Os2BaP2 in I4/mmm by linear response in r2SCAN => λe-ph 0.27
Hg2Te3O8 in C2/c by HSE06 => calculated lowest direct bandgap 3.47 eV, density ρ 6.33 g cm⁻³
BiCaS2I in C2/m by r²SCAN => electron band mass 0.46 m_0
NdLiSb2 in P4/nmm by r2SCAN+rVV10 => mean atomic volume 25.4 Å³ per atom
BeNiAs in F-43m by r²SCAN => formation energy from the elements -0.27 eV/atom
Y2Ru2I in P63/mmc by r2SCAN+rVV10 => mean atomic volume 25.8 Å³ per atom
ZnGeS2 in Pnma by r²SCAN => density ρ 3.85 g cm⁻³, decomposition energy (negative if stable) 64 meV/atom, cohesive energy Ec 3.39 eV/atom
IrY3Br3 in P21/m by r2SCAN+rVV10 => density ρ 5.81 g cm⁻³, decomposition energy (negative if stable) -8 meV/atom, cohesive energy Ec 5.16 eV/atom, DOS at EF 0.38 per eV per atom
GeICl in P21/m by r²SCAN => mean atomic volume 37.1 Å³ per atom
TiBaO3 in I4cm by r2SCAN, of the electrons alone, at long wavelengths => optical refractive index 2.317, birefringence 0.099 [experiment: TiBaO3 (P4mm): refractive index 2.4 (average index); TiBaO3 (phase not stated): size of the birefringence 0.061 (single crystal, at 546 nm, melt-grown, ferroelectric phase)]
TcTa2SbS6 in C2/m by optB86b-vdW => density ρ 6.40 g cm⁻³, decomposition energy (negative if stable) -6 meV/atom
Ti3Ba4Si3O16 in Pc by r²SCAN => total magnetic moment per atom 0.00 Bohr magnetons per atom
RhHg2 in Fm-3m by anisotropic Eliashberg theory in PBEsol => superconducting transition temperature from anisotropic Eliashberg theory 0.0 K
SnCaS2 in P4/nmm by r2SCAN+rVV10 => formation energy from the elements -1.44 eV/atom
ZnTi3O in Pm-3m by r²SCAN => formation energy from the elements -1.24 eV/atom
AgNa2AsI6 in R-3 by r²SCAN => formation energy from the elements -0.70 eV/atom
NaMg2PdPt2 in P4/mmm by r²SCAN => 300 K resistivity of 8-nm-wide square nanowires calculated with the r²SCAN functional 12.7 μΩ·cm
CaLaIrI in P-3m1 by r2SCAN+rVV10 => total magnetic moment per atom 0.00 Bohr magnetons per atom
In2(BH4)Br in R3m by r²SCAN => density ρ 3.61 g cm⁻³, decomposition energy (negative if stable) 80 meV/atom, cohesive energy Ec 2.87 eV/atom
Ga2Na in Imma by r²SCAN => total magnetic moment per atom 0.00 Bohr magnetons per atom
CrAuS2 in R-3m by r2SCAN+rVV10 => formation energy from the elements -0.74 eV/atom
Li2O2 in C2/m by r²SCAN => total magnetic moment per atom 0.00 Bohr magnetons per atom
KCa2YO4 in Fmm2 by r²SCAN => total magnetic moment per atom 0.00 Bohr magnetons per atom
cristobalite-type BAsO4 by HSE06 => calculated energy gap 6.96 eV